{"compound": "IrWO4", "space_group": "I4_1md, no. 109", "method": "DFT-HSE06", "net magnetization [Bohr magnetons per atom]": 0.17}
{"compound": "LaScNi2Sn2", "space_group": "P-3m1, no. 164", "system": "at a pressure of 1 GPa", "method": "DFT-r2SCAN", "mean atomic volume [Å^3/atom]": 20.7}
{"compound": "Hf2ZrN2", "space_group": "R-3m", "method": "r2SCAN+rVV10", "enthalpy of formation [eV/atom]": -1.74}
{"compound": "Mg4Cd2TeSe5", "space_group": "P1, no. 1", "system": "+1% strain applied along the [001] axis", "method": "DFT-PBEsol", "strain-induced change in total energy [meV atom⁻¹]": 0.362, "uniaxial stress (tension positive) [GPa]": 0.420}